{"compound": "CuAl2", "space_group": "I4/mcm", "system": "Ge on Al's site", "method": "DFT (r2SCAN)", "QTAIM atomic charge q(Ge) [e]": -0.64, "magnetic moment on the Ge atom [Bohr magnetons]": 0.0, "relaxation volume ΔV_rel [Å³]": 1.4, "shortest germanium-copper distance [Å]": 2.57, "shortest germanium-aluminum distance [Å]": 2.60}
{"compound": "an adlayer of atomic P on Ni/Si-terminated NiSi(010) (axes b < a < c)", "system": "1.16 nm² cell", "method": "rev-vdW-DF2", "electron work function at a surface coverage of 0.9 nm⁻² [eV]": 5.05, "mean net charge per adsorbate from Bader analysis, coverage 0.9 per nm² [e]": -0.88, "electron work function at a surface coverage of 3.5 nm⁻² [eV]": 5.11, "mean net charge per adsorbate from Bader analysis, coverage 3.5 per nm² [e]": -0.88, "electron work function at a surface coverage of 5.2 nm⁻² [eV]": 5.13, "mean net charge per adsorbate from Bader analysis, coverage 5.2 per nm² [e]": -0.64}